{"compound": "Si", "space_group": "Fd-3m", "system": "interstitial Ru at the Lomer edge dislocation, Burgers vector 1/2⟨110⟩, line along ⟨110⟩, glide plane (001), core structure: 5/7 ring, one defect per 15.4 Å of line", "method": "r2SCAN", "remark": "this method missed its lab check; the crystal between the cell's cores is strongly sheared", "dislocation binding energy of the defect with charge 0, positive if attractive [eV]": 0.43, "dislocation binding energy of the defect with charge -1, positive if attractive [eV]": 0.88}